CuFe(CN)3 [P-1, #2]; r²SCAN; ρ 2.58 g/cm3; formation energy with respect to competing phases 424 meV atom⁻¹; E_coh 5.34 eV atom⁻¹
corundum-type Mg4Ta2O9 [P-3c1, #165]; r²SCAN; ρ 6.20 g/cm3; formation energy with respect to competing phases -24 meV atom⁻¹; E_coh 6.32 eV atom⁻¹
AgMnSbBr6 [P312, #149]; r2SCAN+U+rVV10; ρ 4.89 g/cm3; formation energy with respect to competing phases 25 meV atom⁻¹
BaCu2O3 [Cmmm, #65]; r²SCAN; ρ 5.79 g/cm3; formation energy with respect to competing phases 11 meV atom⁻¹; E_coh 4.55 eV atom⁻¹